Calculated properties

| crystal | symmetry | system | theory | result |
|---|---|---|---|---|
| tetragonal MoRh2Cu | I4/mmm, tetragonal | - | r²SCAN-L | calculated band gap 0.00 eV |
| monoclinic Cs2AuGaH6 | Cm, monoclinic | - | PBEsol | lowest optical phonon at the zone centre (negative if imaginary) 29.60 cm⁻¹ |
| cubic SrCaMgGa | F-43m, cubic | - | OFR2 | volume 28.4 Å³ per atom |
| cubic Pt3Cd | Pm-3m, cubic | - | r²SCAN+SOC | volume 16.0 Å³ per atom |
| TaVPd2 | P4mm | - | RPA@r²SCAN | energy of formation -0.30 eV per atom |
| orthorhombic CoPtAl2 | Pmc2_1, orthorhombic | - | optB88-vdW | volume 14.0 Å³ per atom |
| monoclinic Ca2Cu4Te3Se | Cm, monoclinic | at 6 GPa | DD-r²SCANH | calculated smallest direct gap 1.836 eV |
| cubic NbAlCo4 | F-43m, cubic | - | LDA | density of states within about 0.2 eV of the Fermi level 1.218 states/eV per atom; largest spin moment on one atom 0.000 μB |